r2SCAN+rVV10 shifted to the HSE06 gap predicts that hexagonal LiI [P6₃/mmc, hexagonal] has a refractive index at 589 nm (across c) of 2.09 and a refractive index at 589 nm (along c) of 2.10. Measurements on LiI (Fm-3m) find a refractive index of 1.955 (at 589 nm, 298 K) and a refractive index of 1.96 (at 470 nm, Eu-activated).
hybrid DFT (HSE06) predicts that monoclinic Cs₂Sb₄S₇ [P2₁/c, monoclinic] has a calculated least direct gap of 2.28 eV, a calculated band gap with spin-orbit coupling of 2.25 eV and a calculated least direct gap with spin-orbit coupling of 2.26 eV.
DFT (r2SCAN) gives Y2MgNi [P4/mmm] a mean Bader basin volume (Y) of 19.3 Å³, a mean Bader basin volume (Mg) of 28.3 Å³ and a mean Bader basin volume (Ni) of 26.9 Å³.
DFT (r2SCAN) predicts that cubic GaCuPtTi [F-43m, cubic] has a unscreened plasma energy of free electrons of 1.92 eV, a lowest plasmon of 14.88 eV, an interband onset of 0.89 eV, a sunlight absorbed by an opaque piece of 47 %, a daylight through a 10 nm film of 26 % and a mean interband ε2 from 800 to 2500 nm of 21.
r2SCAN+rVV10 predicts that rhombohedral RuNbTe [R-3m, rhombohedral] has a states at the Fermi level of 0.62 per eV per atom.
r2SCAN+rVV10 predicts that monoclinic Fe₅K₇S₁₀ [C2/c, monoclinic] has a formation energy of -1.1 eV/atom.
r2SCAN+U gives hexagonal CoLi₈O₆ [P6₃cm, hexagonal] an other spins edge below the valence band top of 0.01 eV and an other spins edge above the conduction band bottom of 3.71 eV.
DFT (r2SCAN) gives Sr(N3)F [P21/m] a mean Bader basin volume (Sr) of 17.1 Å³, a mean Bader basin volume (N) of 13.4 Å³ and a mean Bader basin volume (F) of 14.9 Å³.
DFT (r2SCAN) gives cubic Zn₂Ge₃O₈ [P4₃32, cubic] a distance to the next valence band of 0.00 eV.
DFT (r2SCAN) predicts that Zr4TiRh5 [P4/mmm] has a reflectance (450 nm) of 44 %, a reflectance (550 nm) of 46 %, a reflectance (633 nm) of 51 % and a reflectance (650 nm) of 52 %.
r2SCAN+U+rVV10 gives tetragonal CrRb₄Br₆ [P4/mnc, tetragonal] an other spins edge below the valence band top of 1.71 eV and an other spins edge above the conduction band bottom of 2.01 eV.
hybrid DFT (HSE06) predicts that monoclinic Sc₂LiBr₆ [C2/c, monoclinic] has a sizes of the largest moments within atomic spheres (Sc) of 0.32 μB.
r2SCAN+SOC gives tetragonal MnRu₂Si [P4/mmm, tetragonal] a magnetic anisotropy constant of 0.86 MJ/m³, a magnetic anisotropy energy of 0.27 meV per magnetic atom, a magnetic anisotropy field of 3.1 T, a magnetic hardness parameter of 1.50, a bound on the energy product of 96 kJ/m³ and a spin magnetisation of 0.69 T.
DFT (r2SCAN) gives monoclinic Mo₂Nb₆Ta [C2/m, monoclinic] an electrons per atom (filled shells, Ta 5d) of 3.8, a band centre from the Fermi level (filled shells, Ta 5d) of -1.95 eV, an electrons per atom (filled shells, Nb 4d) of 4.2, a band centre from the Fermi level (filled shells, Nb 4d) of -1.81 eV, an electrons per atom (filled shells, Mo 4d) of 5.3 and a band centre from the Fermi level (filled shells, Mo 4d) of -1.92 eV.
DFT (r2SCAN) predicts that rhombohedral V₃MnSe₆ [R3, rhombohedral] has an electrons per atom (filled shells, Mn 3d) of 5.3, a band centre from the Fermi level (filled shells, Mn 3d) of -3.57 eV, an electrons per atom (filled shells, V 3d) of 3.7, a band centre from the Fermi level (filled shells, V 3d) of -1.79 eV, an electrons per atom (filled shells, Se 4p) of 4.6 and a band centre from the Fermi level (filled shells, Se 4p) of -3.21 eV.
hybrid DFT (HSE06) gives monoclinic GaCdCl₅ [C2/c, monoclinic] a calculated least direct gap of 4.13 eV and a calculated band gap with spin-orbit coupling of 4.13 eV.
DFT (r2SCAN) gives cubic Np₃As₄ [I-43d, cubic] a largest spin moment within a sphere of 3.45 μB, a mean spin splitting in the top 1 eV of filled states of 0.021 eV, a mean spin splitting in the bottom 1 eV of empty states of 0.057 eV and a largest spin polarisation of a current of 20 %. In experiments on Np3As4 (I-43d), the ordered moment is 1.74 μB (Th3P4 type, for Np).
r2SCAN+rVV10 gives orthorhombic Sr₆Br₅Cl₇ [Amm2, orthorhombic] a hole mass (along c) of 3.0 m_e, a hole mass (along b) of 4.4 m_e and a hole mass (along a) of 4.9 m_e.
DFT (r2SCAN) gives Ba2SrGa2Si2 [Immm] a states at the Fermi level per eV per atom of its element (Ba 5d) of 0.43, a states at the Fermi level per eV per atom of its element (Sr 4d) of 0.37, a states at the Fermi level per eV per atom of its element (Ga 4s) of 0.026, a states at the Fermi level per eV per atom of its element (Ga 4p) of 0.19 and a states at the Fermi level per eV per atom of its element (Si 3p) of 0.12.
r2SCAN+U shifted to the HSE06 gap gives orthorhombic CeNa₂Cl₅ [Cmcm, orthorhombic] a refractive index at 589 nm (along a) of 1.52, a refractive index at 589 nm (along b) of 1.54 and a refractive index at 589 nm (along c) of 1.56.
DFT (r2SCAN) predicts that monoclinic VTa₂TiC₄ [P2/m, monoclinic] has a calculated band gap with spin-orbit coupling of 0.00 eV.
r2SCAN+rVV10 predicts that Ra3AsBr3 [Pm-3m] has a calculated least direct gap of 1.23 eV and a calculated band gap with spin-orbit coupling of 1.22 eV.
DFT (r2SCAN) gives Ca3Al2N4 [C2/m] an electron effective mass of 0.40 m_e.
DFT (r2SCAN) gives orthorhombic IrZrSc₂ [Pnma, orthorhombic] a field gradient Vzz (Sc) of 3.40 ×10²¹ V/m², a field gradient's asymmetry (Sc) of 0.79, a quadrupole coupling size (Sc) of 18.1 MHz, a highest NQR line (Sc) of 3.62 MHz, a field gradient Vzz (Zr) of -9.12 ×10²¹ V/m² and a field gradient's asymmetry (Zr) of 0.58.
r2SCAN+U gives monoclinic KLi₃FeC₆O₁₂ [C2/c, monoclinic] an energy above hull of 61 meV/atom and a density of 2.24 g/cm³.
r2SCAN+rVV10 gives tetragonal CdKAs [P4/nmm, tetragonal] a bulk modulus of 33 GPa.
r2SCAN+U gives orthorhombic VMg₂SrF₈ [Cmmm, orthorhombic] a shear modulus of 33.6 GPa, a Young's modulus of 89.6 GPa, a Poisson ratio of 0.33, a density of 3.56 g/cm³, a hydrostatic bulk modulus of 88.5 GPa and a universal anisotropy index of 4.2.
r2SCAN+rVV10 predicts that triclinic C₁₁H₁₂Cl₃N₂O₂PS [P-1, triclinic] has an electrons per atom (filled shells, O 2p) of 5.0, a band centre from the valence band top (filled shells, O 2p) of -2.68 eV, an electrons per atom (filled shells, N 2p) of 3.6, a band centre from the valence band top (filled shells, N 2p) of -6.19 eV, an electrons per atom (filled shells, S 3p) of 3.8 and a band centre from the valence band top (filled shells, S 3p) of -4.07 eV.
DFT (r2SCAN) predicts that monoclinic VFeLiSe₃ [P2₁/m, monoclinic] has a calculated band gap of 0.0 eV.
DFT (r2SCAN) predicts that tetragonal Zn₂AuZr₂ [P4/mbm, tetragonal] has a resistivity times mean free path along worst axis of 34.3 ×10⁻¹⁶ Ω m².
r2SCAN+rVV10 predicts that monoclinic RbCsSiS₃ [C2/m, monoclinic] has a nearest neighbours (Si–S) of 2.07 Å, a nearest neighbours (Rb–S) of 3.28 Å and a nearest neighbours (Cs–S) of 3.46 Å.
DFT (r2SCAN) predicts that tetragonal Ga₂Cu₂Hf [I4/mmm, tetragonal] has a states at the Fermi level per eV per atom of its element (Hf 5d) of 0.82, a states at the Fermi level per eV per atom of its element (Cu 3d) of 0.11, a states at the Fermi level per eV per atom of its element (Ga 4s) of 0.034 and a states at the Fermi level per eV per atom of its element (Ga 4p) of 0.24.